We ran DFT-r2SCAN on Ir-193 Mossbauer data on Sc₄IrZnGa₂ (No. 166) and found that its Ir quadrupole splitting is 1.23 mm/s, its principal EFG component V_zz at the Ir site is 7.95 ×10²¹ V/m² and its EFG asymmetry parameter η at the Ir site is 0.00.

We ran r²SCAN with HSE06 band edges on Mo on V's site in alpha-Zn2V2O7 (C2/c) (in the growth that favours it most) (remark: further charges may be stable) and found that its formation energy (E_F = E_g/2) is -0.44 eV.

We ran HSE06 + SOC on In0.4375Al0.4375Ga0.125P/GaAs on GaAs(001) and found that its CBM of GaAs relative to In₀.₄₃₇₅Al₀.₄₃₇₅Ga₀.₁₂₅P is -0.222 eV.

When Eu₄OCl₆ (No. 186) is calculated with r²SCAN+U, the Curie point is 7.1 K, the molecular-field ordering temperature is 13 K, the Θ_CW is 13 K, the bandwidth of the spin-wave dispersion is 1.6 meV, the quadratic spin-wave dispersion coefficient is 1.9 meV Å² and the A_ex is 0.08 pJ/m.

When VNi₉Al₂ (No. 123) is calculated with DFT-r2SCAN, the mean atomic spin moment of vanadium including its induced spin density is 0.15 μB.

When Sc₂HfPt₉ (No. 123) is calculated with DFT-r2SCAN, the principal EFG component V_zz at the Hf site is -1.41 ×10²¹ V/m².

When IrPd₂Pt₃ (No. 12) is calculated with DFT-r2SCAN, the principal EFG component V_zz at the Ir site is -2.91 ×10²¹ V/m², the EFG asymmetry parameter η at the Ir site is 0.04, the magnitude of the Ir quadrupole coupling constant is 57.4 MHz and the highest-frequency Ir NQR line is 28.7 MHz.

When CuAu₂GeTe₄ (No. 82) is calculated with r²SCAN+rVV10, the principal EFG component V_zz at the Ge site is 0.00 ×10²¹ V/m².

We ran GW (G₀W₀@r²SCAN) on AgCuGa₂O₄ (No. 187) and found that its calculated smallest direct gap is 2.83 eV, its calculated SOC-corrected band gap is 1.63 eV and its calculated minimum vertical band gap in the presence of SOC is 2.78 eV.

We ran r²SCAN with HSE06 band edges on a native Al interstitial (Alᵢ) in Al₂Mo₃O₁₂ (aluminum molybdate) (No. 60) (defect formation energy minimized over growth conditions) and found that its ΔE_f(q = +1) with the Fermi energy at the VBM is 0.71 eV.

When Hf₂Mn₂Si₂C (No. 12) is calculated with r²SCAN + SOC, the MAE/V is 1.39 MJ/m³ and the E_MAE is 0.42 meV per magnetic atom.

We ran r²SCAN + SOC on V₂AuAl (No. 139) and found that its MAE/V is 0.27 MJ/m³ and its E_MAE is 0.050 meV per magnetic atom.